Computed values

At the rev-vdW-DF2 level, the (110) surface plane of PtAgCu<sub>2</sub> (P4/mmm) (film 3.9 angstroms in thickness) (remark: doubtful: it includes the strain energy of another functional's geometry) shows a surface energy of 1.7 J m⁻². At the PBEsol level, a S atom occupying a B lattice site in NpB<sub>2</sub>C (R-3m) (site fraction 1/12) shows a cell parameter a of 6.580 angstrom, a cell parameter along the c axis of 10.53 angstrom, a d<sub>avg</sub> (doped site to nearest atom) of 1.652 angstrom and a relative change in mean atomic volume of 2.821 %. At the HSEsol level, a Bi atom occupying a Sn lattice site (site 1 of 2) in Pd<sub>12</sub>AgSn<sub>3</sub> (P4/mmm) (site fraction 1/6) shows a density of states N(E) averaged over approximately E<sub>F</sub> ± 0.4 eV of 0.442 states/eV per atom. At the PBEsol level, a neutral Mg vacancy (site 3 of 5) in Mg<sub>14</sub>InGa (P4/mmm) (periodic cell with 64 atoms) (remark: doubtful) shows a density of states N(E) averaged over approximately E<sub>F</sub> ± 0.4 eV of 0.389 states/eV per atom. According to r2SCAN+rVV10, a neutral Au vacancy in Ni<sub>2</sub>AuCu (I-4m2) (pure-element reservoirs, 32-atom supercell) (remark: doubtful: it includes the strain energy of another functional's geometry) has a ΔE<sub>f</sub> of 1.9 eV. At the vdW-DF2 level, Mg<sub>5</sub>CuZn<sub>4</sub> (P4/mmm) shows a density of states N(E) averaged over approximately E<sub>F</sub> ± 0.4 eV of 0.301 states/eV per atom. According to HSE12, CsMgP (P4/nmm) has a calculated bandgap energy of 2.4 eV. According to MACE-MPA-0 (machine-learned potential), BaAg<sub>2</sub>SnS<sub>3</sub>Se (P1) has a polycrystalline shear modulus in the Voigt-Reuss-Hill approximation of 14.04 GPa, an E<sub>Hill</sub> of 36.55 GPa, a Hill-averaged Poisson ratio of 0.301, a polycrystalline longitudinal elastic wave velocity v<sub>l</sub> of 3.134 km/s, a polycrystalline shear wave velocity of 1.672 km/s and an elastic Debye temperature θ<sub>D</sub> of 186.0 K.